Simulation summary

Q: What does harmonic transition-state theory on optB88-vdW//rev-vdW-DF2 give for CH3OH* → CH3O* + H* on Ru(0001) precovered with 1.3 cod nm⁻² (1.59 nm² cell, cod: 1,5-cyclooctadiene) (remark: the same calculation in rev-vdW-DF2 missed its lab check on clean surfaces' barriers; any barrier to entering the layer is left out)?
A: The log10 of the reaction probability per collision from the gas (300 °C, if the layer doesn't block it) is -2.1.

Task: estimate the harmonic transition-state theory on RPBE//rev-vdW-DF2 result for the reaction Ir(EtCp)(cod)* → Ir(cyclo[C(CHCH3)CHCHCHCH])(cod)* + H* on Ir(211) precovered with 7.7 O per nm² (1.82 nm² cell, cod: 1,5-cyclooctadiene) (remark: any barrier to entering the layer is left out; may be too fast, as any rise to the separated fragments isn't counted).
Answer: log10 of the reaction probability per collision from the gas (300 °C, if the layer doesn't block it) -13.1

Q: What does harmonic transition-state theory on r2SCAN+rVV10//rev-vdW-DF2 give for the loss of one Br atom from adsorbed MoO2Br2 to the Mo(321) surface, leaving MoO2Br* and Br*, at a hydrogen precoverage of 10.8 atoms per nm² (slab area 1.11 × 10⁻¹⁴ cm² per cell) (remark: the same calculation in rev-vdW-DF2 missed its lab check on clean surfaces' barriers; the layer rearranges into a higher form than its reference, and a lower one may exist; may be too fast, as any rise to the separated fragments isn't counted)?
A: The log10 of the reaction probability per collision from the gas (300 °C, if the layer doesn't block it) is 0.0.

Q: What does harmonic transition-state theory on optB88-vdW//rev-vdW-DF2 give for N2H4* → 2 NH2* on Cl-precovered Rh(211) (5.6 Cl/nm²) (slab area 1.07 × 10⁻¹⁴ cm² per cell) (remark: the same calculation in rev-vdW-DF2 missed its lab check on clean surfaces' barriers; any barrier to entering the layer is left out)?
A: The log10 of the reaction probability per collision from the gas (300 °C, if the layer doesn't block it) is 0.0.

Task: estimate the harmonic transition-state theory on rev-vdW-DF2 result for the reaction Ti(CH3)2Cp2* → Ti(CH2)(CH3)Cp2* + H* on Si-terminated C54-TiSi2(111) precovered with 13.2 H per nm² (slab area 1.82 × 10⁻¹⁴ cm² per cell) (remark: this method missed its lab check on clean surfaces' barriers; the layer has a lower arrangement that the search missed; the barrier may be too high, as the path starts above the reactants' lowest state; the surface itself rearranges; counts from the reactant's rearranged layer; the top may be too high, as its layer is in a higher form than the reactant's; the search may have missed a lower arrangement of the layer; may include a further rebuilding of the surface; only an estimate, as no saddle converged; may be too fast, as any rise to the separated fragments isn't counted).
Answer: log10 of the reaction probability per collision from the gas (300 °C, if the layer doesn't block it) -16.6

Task: estimate the harmonic transition-state theory on r2SCAN+rVV10//rev-vdW-DF2 result for the reaction CoCp(CO)2* → Co(cyclo[CCHCHCHCH])(CO)2* + H* on Co/Si-terminated CoSi(100) precovered with 2.6 N(CH3)2 per nm² (slab area 1.56 × 10⁻¹⁴ cm² per cell) (remark: the same calculation in rev-vdW-DF2 missed its lab check on clean surfaces' barriers; the slab's lower magnetic state isn't used; may be too fast, as any rise to the separated fragments isn't counted).
Answer: log10 of the reaction probability per collision from the gas (300 °C, if the layer doesn't block it) 0.0